diffusion of the interstitial O along the coincidence interface of tetragonal MoSi2(110) with β-Si3N4(0001), 3:1 lattice match, 29.9° rotation, strains of 3.1% and 2.8% in Si₃N₄ | DFT-r2SCAN (remark: this method missed its lab check; an idealized interface; some host atoms leave their sites in the lowest form) | energy of the defect at the boundary minus that of the same defect in bulk MoSi₂: -4.05 eV
Ni/Pt(100) (single adatom) | transition-state theory on PBEsol with r2SCAN+rVV10's prefactor (remark: the same calculation in r2SCAN+rVV10 missed its lab check on barriers; the prefactor is assumed, and may be tenfold off) | adatom-surface atom exchange rate per path at 25 °C: 1.9 s⁻¹ | adatom-surface atom exchange rate per path at 100 °C: 570 s⁻¹ | adatom-surface atom exchange rate per path at 250 °C: 380000 s⁻¹ | adatom-surface atom exchange rate per path at 400 °C: 1.4e+07 s⁻¹
monoclinic ZrO2 (P21/c), Ga on Zr's site next to Ge on Zr's site, charge 0, spin 1/2, about C1 symmetry, nucleus: Zr with 7 O at 2.07 to 2.24 Å, 3.89 Å from the atom with the most spin | DFT-HSE06 (remark: a lower, rearranged state exists; the isotropic part is numerically unsure by about 3 MHz; the isotropic part lacks core polarization) | smallest-magnitude principal value of the ⁹¹Zr hyperfine tensor: 1.70 MHz | ⁹¹Zr hyperfine interaction tensor eigenvalue of second-largest magnitude: -1.70 MHz | ⁹¹Zr principal hyperfine coupling constant of largest magnitude: 2.01 MHz
excess fluorine atom in a-Ta₅₀Si₂₀N₃₀, single cell, lowest-energy site, Ta neighbors at 2.15, 2.27, 2.28 and 2.45 Å, no ZPE | PBEsol on rescaled r2SCAN geometries (remark: not checked against measurements; a most stable site has a host atom moved to another place, and a lower one may have been missed; a learned potential made the glass) | absorption energy per atom at the most stable site relative to F₂ gas: -3.04 eV
bare Co(0001), F atom (bonded to W, and to Co of the surface; F-W 1.94 Å, F-surface Co 2.14 Å; one of 2 alike) of intact adsorbed WF6, coverage 1.19 per nm² | PBEsol ΔSCF on r2SCAN+rVV10 geometries (remark: not checked against measurements; partly dissociated, with a bond stretched by over 18%) | F 1s binding energy shift relative to F bonded to W in gas-phase WF₆ (work function of the adsorbate-free surface added): -3.84 eV
a-In-Ga-O (cation ratio In:Ga = 3:1), In atom (with a share of the trapped electrons; neighbours O at 2.11, 2.17 and 2.19 Å; nearest metal In at 2.80 Å; 3.25 Å from the defect) at interstitial H (charge -1; as a hydroxyl; nearest metals In at 2.6 Å, In at 2.6 Å, In at 3.0 Å, In at 3.0 Å and Ga at 3.2 Å) | HSE06 on r2SCAN geometries (remark: such values missed their lab check, which had only other elements; a learned potential made the glass; it may ionize in a larger cell; metals trap two of the electrons, and in HSE06 such forms are almost never as stable as charge +1; includes a lasting rearrangement of the glass) | ¹¹⁵In nuclear quadrupole coupling constant (C_Q): -346 MHz | EFG asymmetry parameter η: 0.23
reaction AlCl3* → AlCl2* + Cl* on Al-terminated γ-TiAl(110) precovered with 3.7 CH3CH(CH3)O per nm², surface cell area 1.37 nm² | harmonic transition-state theory on RPBE//rev-vdW-DF2 (remark: the layer rearranges into a higher form than its reference, and a lower one may exist; an adsorbed state may be short-lived; the search may have missed a lower arrangement of the layer; no saddle, as the path falls straight to the products; may be too fast, as any rise to the separated fragments isn't counted; the reactant is unbound in this method, so this means little) | log10(kf/s⁻¹) at 200 °C: 8.6 | log10(kf/s⁻¹) at 300 °C: 9.3 | log10(kf/s⁻¹) at 400 °C: 9.7
Si₂H₆(ads) → SiH₃SiH₂(ads) + H(ads) over Cp-precovered (1.9 per nm²) Co/Si-terminated CoSi(100), surface cell area 1.56 nm² | rev-vdW-DF2 (remark: this method missed its lab check on clean surfaces' barriers) | activation barrier for the back reaction starting from separately adsorbed products: 0.67 eV | transition-state level on the energy profile, with the gas-phase reactant as zero: -2.14 eV
fcc Cu bicrystal with substitutional Mn at its Σ5 (210)[001] symmetric tilt boundary, 1 Mn atom per 0.14 nm² of GB, loaded normal to the GB at 0 K, lateral dimensions fixed, 30-site bicrystal, minimum width 3.6 Å, GB spacing 12 Å, strain relative to the clean bicrystal length, tension positive | DFT-r2SCAN (remark: not fully relaxed) | normal stress at 20.25% elongation: 12.5 GPa | normal stress at 21% elongation: 12.0 GPa
rutile SnO₂ (P4₂/mnm), Zn dopant on a Sn site adjacent to a Zn dopant on a Sn site, charge -3, spin 1/2, about Cs symmetry, nucleus: Sn with 6 O at 2.02 to 2.09 Å, 4.84 Å from the atom with the most spin, mean of 2 alike | PBEsol on HSE06 geometries (remark: a mean over unlike nuclei or directions; another electronic state than HSE06's; the isotropic part lacks core polarization) | isotropic component of the tin-119 hyperfine tensor: 19.2 MHz | anisotropic part (A∥ − a)/2 of the ¹¹⁹Sn hyperfine interaction: -0.88 MHz
wurtzite GaN, Zn dopant on a Ga site adjacent to a Mg dopant on a Ga site, charge -1, spin 1/2, about C1 symmetry, nucleus: Ga with 4 N at 1.92 to 1.96 Å, 3.64 Å from the atom with the most spin | DFT-HSE06 | CQ(⁶⁹Ga): -7.79 MHz | EFG asymmetry parameter η: 0.19 | local spin population from Voronoi analysis: -0.003 electrons | spin-up minus spin-down s occupation in the atom's PAW sphere: -0.001 electrons | Np↑ − Np↓ in the atom's PAW sphere: -0.002 electrons | atomic d spin population ρd (PAW sphere): 0.001 electrons
CuAu-type InGaAs₂, As vacancy defect adjacent to a Be dopant on a Ga site, In and Ga in alternate (001) planes (the real alloy is mostly random), charge 0, atom: In with 3 As at 2.68 to 2.75 Å and 1 In at 3.02 Å, 2.1 Å from the defect | PBEsol ΔSCF on r2SCAN geometries (remark: such values missed their lab check, which had only other elements; one k-point can split like atoms by about 0.3 eV) | binding-energy shift of the In 3d photoemission peak from its position in the defect-free material: -0.07 eV